Task: estimate the SevenNet-0 (machine-learned potential) result for La2ScAlO6 (space group R-3) (+1.6% biaxial strain in the (0001) plane, other dimensions held).
Answer: ΔE vs. the undeformed cell 7.624 meV/atom and mean in-plane normal stress in the tension-positive convention 5.982 GPa

Task: estimate the SevenNet-0 (machine-learned potential) result for a nanosheet of MnFeSSe (+1.2% uniaxial strain in its plane, at right angles to a shortest lattice vector).
Answer: ΔE vs. the undeformed cell 0.422 meV/atom and uniaxial stress (tension positive) 0.357 N/m

Task: estimate the SevenNet-l3i5+D3(BJ) (machine-learned potential) result for WSSe (space group R3m) (+1.5% biaxial strain in the (0001) plane).
Answer: ΔE vs. the undeformed cell 6.046 meV/atom and mean in-plane normal stress in the tension-positive convention 3.488 GPa

Task: estimate the SevenNet-0 (machine-learned potential) result for 10H-ZnS (-2.4% uniaxial strain along [0001]).
Answer: ΔE vs. the undeformed cell 3.785 meV/atom and uniaxial stress (tension positive) -2.451 GPa

Q: What does PBE+D3(BJ) give for 2H-WSe2 (space group P63/mmc) (+3% uniaxial strain along [11-20], other dimensions held)?
A: The ΔE vs. the undeformed cell is 10.14 meV/atom and the uniaxial stress (tension positive) is 5.313 GPa.

Task: estimate the PBEsol+U result for CdZnSSe (space group R3m) (+1% biaxial strain in the (0001) plane).
Answer: ΔE vs. the undeformed cell 1.402 meV/atom and mean in-plane normal stress in the tension-positive convention 0.981 GPa

Task: estimate the PET-OMat-S (machine-learned potential) result for Na4FeO3 (space group Cc) (+2% uniaxial strain along [001], other dimensions held).
Answer: ΔE vs. the undeformed cell 1.324 meV/atom and uniaxial stress (tension positive) 1.333 GPa

Q: What does DFT-PBEsol give for CaCH<sub>2</sub>O<sub>3</sub>Cl (space group C2/m) (+1% biaxial strain in the (001) plane)?
A: The ΔE vs. the undeformed cell is 0.816 meV/atom and the mean in-plane normal stress in the tension-positive convention is 1.394 GPa.

Task: estimate the SevenNet-0 (machine-learned potential) result for Sr<sub>2</sub>FeTaO<sub>6</sub> (space group P4/mmm) (-0.8% uniaxial strain along [100]).
Answer: ΔE vs. the undeformed cell 0.718 meV/atom and uniaxial stress (tension positive) -2.220 GPa

Q: What does r2SCAN+D3(BJ)-ATM give for Ti<sub>6</sub>AlSiC<sub>4</sub> (space group P-6m2) (+3% biaxial strain in the (0001) plane, other dimensions held)?
A: The ΔE vs. the undeformed cell is 30.39 meV/atom and the mean in-plane normal stress in the tension-positive convention is 12.52 GPa.

Q: What does GFN1-xTB (tight binding) give for B20 CoSi (space group P213) (+1% biaxial strain in the (001) plane)?
A: The ΔE vs. the undeformed cell is 2.379 meV/atom and the mean in-plane normal stress in the tension-positive convention is 3.245 GPa.

Task: estimate the DFT-PBE result for YSc<sub>2</sub>N<sub>3</sub> (space group P-3m1) (+1.6% uniaxial strain along [1-100], other dimensions held).
Answer: ΔE vs. the undeformed cell 3.482 meV/atom and uniaxial stress (tension positive) 5.606 GPa

Q: What does GFN1-xTB (tight binding) give for Pb<sub>6</sub>SeTe<sub>5</sub> (space group P2/m) (+4.5% shear strain between [100] and [001])?
A: The ΔE vs. the undeformed cell is 22.11 meV/atom and the σ<sub>shear</sub> is 5.422 GPa.

Q: What does DFT-PBE give for NaInS2 (space group R-3m) (+2.4% biaxial strain in the (0001) plane)?
A: The ΔE vs. the undeformed cell is 8.195 meV/atom and the mean in-plane normal stress in the tension-positive convention is 2.619 GPa.

Q: What does PET-OMat-S (machine-learned potential) give for Ge2Si3C3Sn2 (space group R3m) (+2% biaxial strain in the (0001) plane)?
A: The ΔE vs. the undeformed cell is 8.781 meV/atom and the mean in-plane normal stress in the tension-positive convention is 3.957 GPa.

Task: estimate the PET-OMat-S (machine-learned potential) result for TiMoCoAl (space group Pmmm) (-3% biaxial strain in the (010) plane).
Answer: ΔE vs. the undeformed cell 22.06 meV/atom and mean in-plane normal stress in the tension-positive convention -8.581 GPa

Task: estimate the PET-MAD-S 1.6+D3(BJ) (machine-learned potential) result for AlBNP (space group P-6m2) (+4.5% shear strain between [1-100] and [11-20]).
Answer: ΔE vs. the undeformed cell 13.84 meV/atom and σ<sub>shear</sub> 6.671 GPa

Task: estimate the MACE-MPA-0 (machine-learned potential) result for CoAg (space group P-6m2) (-3% biaxial strain in the (11-20) plane, other dimensions held).
Answer: ΔE vs. the undeformed cell 25.89 meV/atom and mean in-plane normal stress in the tension-positive convention -10.20 GPa

Task: estimate the MACE-MPA-0 (machine-learned potential) result for TaNbAsP (space group Pc) (-1.6% biaxial strain in the (010) plane).
Answer: ΔE vs. the undeformed cell 12.18 meV/atom and mean in-plane normal stress in the tension-positive convention -7.760 GPa

Q: What does SevenNet-0 (machine-learned potential) give for ZnN<sub>2</sub>O<sub>6</sub> (space group Pa-3) (-4.5% biaxial strain in the (110) plane)?
A: The ΔE vs. the undeformed cell is 9.704 meV/atom and the mean in-plane normal stress in the tension-positive convention is -2.758 GPa.

Q: What does PET-OMAD-S (machine-learned potential) give for 2H-SiC (space group P6<sub>3</sub>mc) (+2% biaxial strain in the (0001) plane)?
A: The ΔE vs. the undeformed cell is 14.95 meV/atom and the mean in-plane normal stress in the tension-positive convention is 11.04 GPa.

Task: estimate the DFT (r2SCAN) result for ScGaO3 (space group R32) (+1.2% biaxial strain in the (0001) plane).
Answer: ΔE vs. the undeformed cell 3.822 meV/atom and mean in-plane normal stress in the tension-positive convention 4.731 GPa

Task: estimate the PET-OMat-S (machine-learned potential) result for Ba3NAs (space group Pm-3m) (+1% uniaxial strain along [111], other dimensions held).
Answer: ΔE vs. the undeformed cell 0.698 meV/atom and uniaxial stress (tension positive) 0.676 GPa

Task: estimate the PET-OMAD-S+D3(BJ) (machine-learned potential) result for WMo2Si6 (space group C222) (-2.4% uniaxial strain along [001]).
Answer: ΔE vs. the undeformed cell 8.092 meV/atom and uniaxial stress (tension positive) -8.585 GPa